Simulation summary

CdHg2Zn2S5 [R3m] by HSE06 -> calculated max. energy gap near EF 1.267 eV, calculated occupied-unoccupied gap 1.267 eV
CaRh2Al2(100) [P4/mbm], 7.4 Å thick by HSE06 -> calculated bandgap energy 0.00 eV
TiTa2Ge2 [P4/mbm] by r2SCAN+SOC -> mean density of states in a window of roughly ±0.2 eV centred on EF 0.294 states/eV per atom
KN2O2SF5 [P2_1/m] by r2SCAN+D3(BJ) -> lattice parameter along the a axis 5.133 angstrom, b lattice parameter 5.338 angstrom, lattice parameter c 10.57 angstrom